DFT results

formula, space group, system, functional, remark, result
WSSe, P-6m2, "Mo substituting for W (next to 6 S), 1 in 8", DFT-LDA, doubtful: it includes the strain energy of another functional's geometry, substitutional energy -0.26 eV
PtBiAs, "P2₁3, no. 198", -, DFT-LDA, -, DOS near EF (about ±0.4 eV) 0.239 states/eV per atom
Rh2ZnIn5, P42/m, -, PET-OMAD-S (machine-learned potential), -, formation enthalpy -0.32 eV atom⁻¹
L12 TaCo₃, "Pm3̄m, no. 221", -, HSE06 hybrid DFT, -, DOS near EF (about ±0.4 eV) 0.394 states/eV per atom
Ca₂GaBi₄, "I4/mmm, no. 139", "neutral Ga_Bi, 28-atom cell", HSE06 hybrid DFT, -, DOS near EF (about ±0.4 eV) 0.383 states/eV per atom
TaMo₂S₃Se₃, "Cm, no. 8", "atomically thin sheet, 2 layers", DFT-LDA, -, DOS near EF (about ±0.2 eV) 0.390 states/eV per atom
CdZnO₂, "Cmmm, no. 65", "Sb_Cd, 1 in 8", r2SCAN+SOC, -, substitutional energy 0.82 eV
Sr₂Au₂Ge₃, "P2₁/m, no. 11", -, MS0, -, DOS near EF (about ±0.4 eV) 0.325 states/eV per atom
BiSBr, "P2₁/m, no. 11", "neutral V_S, 24-atom cell", r2SCAN+D3(BJ), -, average outward movement of the atoms coordinating the defect site -0.185 Å; displacement d_max of the most displaced host atom 0.341 Å
Zr₃Fe₃NiGe₂, "P31m, no. 157", -, r2SCAN meta-GGA, -, DOS near EF (about ±0.4 eV) 0.644 states/eV per atom; spin polarisation near the Fermi level -27.58 %; highest spin magnetic moment among all atomic sites 2.865 μ_B
metacinnabar (HgS), -, "Pb_Hg, 3.7% Pb", DFT (PBEsol), doubtful, total magnetic moment per cell 0.249 μ_B; highest spin magnetic moment among all atomic sites 0.032 μ_B
SrCaMnSe3, Cmcm, "Cl substituting for Se (6-fold site), 1 in 18", PET-OMat-S (machine-learned potential), not the ground state, substitutional energy 0.01 eV